{"formula": "ZB AlN containing 41.7% scandium (cation basis)", "case": "stress-free, one quasi-random Al28Sc20N48 cell", "xc": "r2SCAN+rVV10", "unit-cell dimension a [Å]": 4.572}
{"formula": "rutile-structured TiO2 with V-for-Ti and N-for-O substitutions (2 and 2, respectively, per 8-f.u. supercell)", "case": "lowest arrangement found, stress-free, space group P1, the ideal rutile cell's axes a ≤ b", "xc": "DFT-LDA", "remark": "not checked against measurements", "length of lattice vector a [Å]": 4.559, "b [Å]": 4.568, "unit-cell edge length c [Å]": 2.904, "V per formula unit [Å3]": 30.24, "maximum lattice angle deviation from 90° [°]": 0.3}
{"formula": "Ce-substituted anatase TiO2 (4 Ce on Ti sites per 8 formula units)", "case": "one quasi-random cell, stress-free, space group P21, the ideal anatase cell's axes a ≤ b", "xc": "r2SCAN+rVV10", "remark": "not checked against measurements; the anatase cell is probably only metastable; the anatase cell is partly reconstructed", "length of lattice vector a [Å]": 4.156, "b [Å]": 4.156, "unit-cell edge length c [Å]": 9.796, "V per formula unit [Å3]": 42.05, "maximum lattice angle deviation from 90° [°]": 4.3}
{"formula": "w-Al0.83Sc0.17N:Gd with Gd at 12.5% of cation sites", "case": "stress-free, one quasi-random Al34Sc8Gd6N48 cell", "xc": "DFT (PBEsol)", "remark": "not checked against measurements", "unit-cell dimension a [Å]": 3.286, "cell parameter c [Å]": 5.059}
{"formula": "polar orthorhombic (Pca21) Hf0.5Zr0.5O2 with Ga on 12.5% of the cation sites and compensating vacancies on 3.12% of the O sites", "case": "(001) film at 0% biaxial strain, one quasi-random Hf14Zr14Ga4O62 cell", "xc": "r2SCAN+rVV10", "remark": "not checked against measurements", "unit-cell dimension a [Å]": 5.251, "lattice parameter b [Å]": 5.015, "cell parameter c [Å]": 5.061}
{"formula": "NaTl", "sg": "P63/mmc, hexagonal", "xc": "r2SCAN meta-GGA", "length of lattice vector a [Å]": 5.162, "cell parameter along the c axis [Å]": 10.281}
{"formula": "Sr/Sn co-doped rocksalt AlN with 4.17% Sr and 4.17% Sn on the cation sites", "case": "stress-free, one quasi-random Al44Sr2Sn2N48 cell", "xc": "r2SCAN meta-GGA", "remark": "not checked against measurements", "unit-cell dimension a [Å]": 4.132}
{"formula": "layered hexagonal GaN alloyed with Sc (33.3% of the cation sublattice), flat layers imposed", "case": "clamped to the wurtzite phase's (0001) plane at +3% biaxial strain, one quasi-random Ga32Sc16N48 cell", "xc": "r2SCAN+rVV10", "remark": "not checked against measurements", "unit-cell dimension a [Å]": 3.398, "cell parameter c [Å]": 4.629}